PbSn3O4, sheet, uniaxial ε = -1.2% along the shortest lattice translation; DFT (PBEsol); transverse in-plane strain ε_trans: 1.142 %
BO2N, sheet, +1% uniaxial strain in its plane, at right angles to a shortest lattice vector; DFT (PBEsol); transverse in-plane strain ε_trans: -0.003 %
BiTaSe4, sheet, uniaxially strained in-plane by -1%, normal to a shortest lattice vector; DFT (PBE); transverse in-plane strain ε_trans: 0.376 %
WMoS3Se, sheet, +0.8% uniaxial strain in its plane, at right angles to a shortest lattice vector; r2SCAN meta-GGA; transverse in-plane strain ε_trans: -0.176 %
B2PN, sheet, uniaxial ε = -0.8% along the shortest lattice translation; DFT (PBE); transverse in-plane strain ε_trans: 0.197 %
AgBiCl4, sheet, uniaxial ε = +2% along the shortest lattice translation; DFT (PBEsol); transverse in-plane strain ε_trans: -0.869 %
WMoS4, sheet, uniaxially strained in-plane by -0.75%, normal to a shortest lattice vector; DFT (PBEsol); transverse in-plane strain ε_trans: 0.166 %
TaMoS4, sheet, uniaxially strained in-plane by +0.5%, normal to a shortest lattice vector; DFT (PBEsol); transverse in-plane strain ε_trans: -0.128 %
Ga3TeS2, sheet, uniaxially strained in-plane by +0.75%, normal to a shortest lattice vector; DFT (PBE); transverse in-plane strain ε_trans: -0.177 %
WTiMoS6, sheet, uniaxially strained in-plane by -1%, normal to a shortest lattice vector; DFT (PBE); transverse in-plane strain ε_trans: 0.242 %
TaMoSe4, sheet, uniaxially strained in-plane by -2%, normal to a shortest lattice vector; r2SCAN meta-GGA; transverse in-plane strain ε_trans: 0.518 %
As2Se3, sheet, uniaxial ε = +1.6% along the shortest lattice translation; DFT (PBEsol); transverse in-plane strain ε_trans: -0.392 %
HfSSe, sheet, uniaxial ε = +0.8% along the shortest lattice translation; DFT-LDA; transverse in-plane strain ε_trans: -0.146 %
SnPt2SSe5, sheet, +0.5% uniaxial strain in its plane, at right angles to a shortest lattice vector; DFT (PBE); transverse in-plane strain ε_trans: -0.103 %
Cr3CoS4Br4, sheet, uniaxial ε = -1.2% along the shortest lattice translation; DFT (PBEsol); transverse in-plane strain ε_trans: 0.147 %
BiSb5Te9, sheet, -2% uniaxial strain in its plane, at right angles to a shortest lattice vector; DFT (PBE); transverse in-plane strain ε_trans: 0.525 %
SnHgTeSe, sheet, uniaxially strained in-plane by +1.5%, normal to a shortest lattice vector; DFT (PBE); transverse in-plane strain ε_trans: -0.427 %
WS2, sheet, uniaxial ε = +6% along the shortest lattice translation; DFT (PBE); transverse in-plane strain ε_trans: -0.652 %
Hf2ZrS2Se4, sheet, +1.5% uniaxial strain in its plane, at right angles to a shortest lattice vector; r2SCAN meta-GGA; transverse in-plane strain ε_trans: -0.294 %
TaWS4, sheet, uniaxially strained in-plane by -1.5%, normal to a shortest lattice vector; DFT (PBEsol); transverse in-plane strain ε_trans: 0.404 %
NbWS2Se2, sheet, uniaxial ε = +0.5% along the shortest lattice translation; DFT (PBEsol); transverse in-plane strain ε_trans: -0.113 %
Bi2Sb2SeTe5, sheet, uniaxial ε = +1.5% along the shortest lattice translation; DFT (PBEsol); transverse in-plane strain ε_trans: -0.394 %
Zr2SnPtSe8, sheet, uniaxial ε = +1.6% along the shortest lattice translation; DFT-LDA; transverse in-plane strain ε_trans: -0.431 %
GaTe, sheet, +1% uniaxial strain in its plane, at right angles to a shortest lattice vector; DFT (PBEsol); transverse in-plane strain ε_trans: -0.202 %